DFT results

Formula; Symmetry; System; measured; Functional; Result
LaPd2Ga2; I4/mmm, tetragonal; -; -; DFT-r2SCAN; "theoretical density 8.278 g/cm³; mean NN distance 2.691 Å; lattice parameter a 4.418 Å; lattice parameter c 10.10 Å; mean Ga-site bond distance (CN = 5) 2.540 Å"
Ba2MoWO8; I-4, tetragonal; -; -; DFT-PBEsol; "theoretical density 5.761 g/cm³; mean NN distance 1.940 Å; lattice parameter a 5.595 Å; lattice parameter c 12.57 Å; average distance between Mo and its 4 nearest neighbours 1.776 Å; average distance between W and its 4 nearest neighbours 1.795 Å"
Ru2CuAl; Fm-3m, cubic; -; -; DFT-r2SCAN; "theoretical density 9.368 g/cm³; mean NN distance 2.564 Å; lattice parameter a 5.920 Å; mean Ru-site bond distance (CN = 12) 2.696 Å"
TiNbN2; P-3m1; -; -; DFT-PBEsol; "theoretical density 7.086 g/cm³; mean NN distance 2.140 Å; lattice parameter a 2.940 Å; lattice parameter c 10.57 Å; mean Ti-site bond distance (CN = 6) 2.127 Å"
TaAl; P4/mmm; -; -; DFT-PBEsol; "theoretical density 10.54 g/cm³; mean NN distance 2.803 Å; lattice parameter a 2.803 Å; lattice parameter c 4.168 Å; average distance between Ta and its 12 nearest neighbours 2.852 Å"
rock-salt ScAs; Fm-3m; -2.4% biaxial strain in the (001) plane; -; DFT-PBEsol; "theoretical density 5.239 g/cm³; mean NN distance 2.640 Å; smallest first-neighbour distance of arsenic 2.640 Å; d_max from As to its first coordination shell 2.725 Å; strain component in the direction normal to (001) 0.730 %"
rock-salt RbH; Fm-3m; -; density = 2.6 g/cm³ (cubic, 298 K), a = 6.049 Å (B1); DFT-PBEsol; "theoretical density 2.759 g/cm³; mean NN distance 2.963 Å; lattice parameter a 5.927 Å; mean Rb-site bond distance (CN = 6) 2.963 Å"
HgZnTe2; R3m, rhombohedral; -; -; DFT-PBEsol; "theoretical density 6.938 g/cm³; mean NN distance 2.681 Å; lattice parameter a 4.447 Å; lattice parameter c 21.85 Å; mean Hg-site bond distance (CN = 4) 2.788 Å"